Computed values

triclinic C$_{16}$H$_{40}$As$_{2}$N$_{2}$Se$_{6}$ (No. 2) | r2SCAN+rVV10 shifted to the HSE06 gap | refractive index n (λ → ∞): 1.96 | ε$_{∞}$: 3.84 | real refractive index (589 nm): 2.07 | long-wavelength birefringence: 0.361 | birefringence at 589 nm: 0.487 | Abbe number: 9.1
monoclinic CsHg$_{2}$Pb$_{2}$Rb$_{3}$ (No. 6) | r2SCAN shifted to the HSE06 gap+SOC | refractive index n (λ → ∞): 3.58 | ε$_{∞}$: 12.8 | real refractive index (589 nm): 2.88 | long-wavelength birefringence: 0.878 | birefringence at 589 nm: 1.252 | absorption threshold for vertical transitions at α = 1 μm⁻¹: 0.74 eV